Calculated properties

the gas-phase exchange PtH(CH3)(cod) + SiH4 = PtH2(cod) + SiH3CH3 (cod: 1,5-cyclooctadiene) was studied in ωB97X-D3(BJ), where its TS entropy at 298 K and 1 bar relative to separated reactants (singlet pathway, step 1 of 2) equals -162.0 J/(mol K) and its zero-point energy contribution to the transition-state enthalpy relative to the separated reactants (singlet pathway, step 1 of 2) equals 8.9 kJ mol⁻¹.
Pca2₁ Hf0.5Zr0.5O2 with 3.12% Sr on cation sites, compensated by vacancies on 1.56% of O sites ((001)-oriented film at 0% epitaxial strain, biaxial, one Zr16Hf15SrO63 special quasirandom structure, uniform switching through the Pbcm phase, oxygen ions passing through the cation planes) was studied in PBEsol (remark: not checked against measurements), where its energy barrier for polarization reversal equals 149.8 meV per formula unit, its energy difference between the reversed and initial states at fixed dopant positions equals 0.6 meV per formula unit and its Ps = ΔP/2 along the c axis equals 65.1 μC cm⁻².
The recoil ejection of AlF from the surface of reconstructed a-Al2O3 surface with OH, further modified with 3.6 HF per nm² (AlF (bridging ligands included) given a 24.94 eV kick normal to and out of the surface, 5 Al-O and 1 F-Al bonds to the surface, Al lying 3.63 Å below the top atom, 1.11 nm² lateral cell, 0 K, one MD run, desorbing fragment = kicked atoms with retained ligands, minus any fragments that broke loose) was studied in r2SCAN molecular dynamics (remark: a learned potential made the glass), where its height gained by the departing fragment at t = 52.89 fs equals 3.55 angstrom, its height gained by the departing fragment at t = 68.97 fs equals 4.02 angstrom, its height gained by the departing fragment at t = 90.73 fs equals 4.50 angstrom and its height gained by the departing fragment at t = 127.37 fs equals 5.01 angstrom.
aluminum- and yttrium-doped Pca2_1 HfO2 with the two dopants on 3.12% and 3.12% of the cation sites respectively and 1.56% of the O sites vacant for charge compensation (cell and ions relaxed to zero stress, single Hf30AlYO63 SQS cell) was studied in r2SCAN+rVV10, where its average Bader charge per Al atom equals 2.58 e, its average Bader charge per Hf atom equals 2.73 e, its average Bader charge per Y atom equals 2.25 e and its average Bader charge per O atom equals -1.38 e.
Within transition-state theory on r2SCAN+rVV10, one He atom in amorphous CaMgSi2O6 (at one cell's bottleneck, in a ring of 3 Ca, 1 Mg, 2 Si and 6 O atoms, centred 1.56 Å from the nearest atom of the undisturbed glass, closest contact He to O 2.15 Å) (remark: not checked against measurements; a learned potential made the glass; bonds of the glass change; uncertain by an order of magnitude or more; a real film may be far more permeable) is found to have a log10 P at 25 °C for that cell (dilute-gas permeability P in mol/(m·s·Pa)) of -28.3, a log10 P at 200 °C for that cell (dilute-gas permeability P in mol/(m·s·Pa)) of -22.7, a log10 P at 400 °C for that cell (dilute-gas permeability P in mol/(m·s·Pa)) of -19.8 and a log10 P at 900 °C for that cell (dilute-gas permeability P in mol/(m·s·Pa)) of -16.9.
a short-circuited RuO2(100)/Hf0.5Zr0.5O2(001)/RuO2(100) capacitor with a polar Pca2_1 film and O-terminated electrodes (8 cation planes thick, ordered alloy, rutile RuO2 strained to fit the film, abrupt single-domain model, polarization counted from cubic fluorite, with 1/2 O added and 1/2 H added for each outermost cation at its top interface, polarized away from the top interface) was studied in r2SCAN+rVV10 (remark: not checked against measurements; the film became distorted at an interface), where its film-center-to-bulk ratio of out-of-plane polarization equals 60 %.
Within r2SCAN, I-doped ZnSe (F-43m, 6.9×10²⁰ cm⁻³, 3.12% of Se sites substituted) (periodically repeated neutral dopants, lattice constants fixed at the undoped r2SCAN values, no SOC) (remark: the same calculation in HSE06 missed its lab check; the sampled k-points may miss some valleys) is found to have a blue shift of the absorption edge of the undoped host at the same electron concentration in jellium of 1.274 eV, a m*e,opt of the undoped host at matched carrier density with jellium compensation of 0.390 m0 and an unscreened ħω_p (undoped host, same electron count, jellium background) of 1.56 eV.
The As-Cl pair (As_Si–Cl_C) in 4H-silicon carbide (at h-C and h-Si lattice sites, total magnetization 1 μB for q = +1 and 0 μB for q = 0) was studied in HSE06 + one-dimensional multiphonon theory (remark: depends on the cell's size; near or past the s-wave limit, so it only shows fast capture; such values missed their lab check badly, and real capture can be far faster), where its electron capture cross section by direct multiphonon emission at 300 K for the defect in charge state +1 equals 1.6e-13 cm², its electron capture cross section by direct multiphonon emission at 150 K for the defect in charge state +1 equals 2.8e-13 cm², its electron capture cross section by direct multiphonon emission at 450 K for the defect in charge state +1 equals 1.3e-13 cm², its nonradiative electron capture coefficient at 300 K, direct multiphonon emission, for a center initially in charge state +1 equals 3.1e-06 cm³/s and its activation energy of the electron capture cross-section near 300 K, charge state +1 equals -0.02 eV.